When the (10-10) face of β-Si3N4, initially adsorbate-free, following HBr uptake of 2.3 molecules/nm² (lateral cell area of 1.32 nm²) is calculated with r2SCAN+rVV10 (remark: a rebuilt layer, which a real surface needn't reach; from a provisional projection), the mean H-N ICOHP (added H bonded to 1 N) is -8.60 eV and the mean H-N bond order ICOBI (added H bonded to 1 N) is 0.82.